Computed values

Task: estimate the HSE result for a (010)-oriented film of Ru2PtGa3 (about 13 Å thick ({110} on the underlying cubic axes)) (remark: doubtful).
Answer: N(E) within ~0.2 eV of EF 0.239 states/eV per atom

Task: estimate the GGA-PBEsol result for the (001) surface of GdScSb [P4/nmm] (8.2 Å film).
Answer: N(E) within ~0.2 eV of EF 1.594 states/eV per atom, spin polarisation near the Fermi level -38.05 % and maximum local spin moment 6.752 μB